Simulation summary

CuHgInTe3 (Cm)
functional: r2SCAN
K0: 45 GPa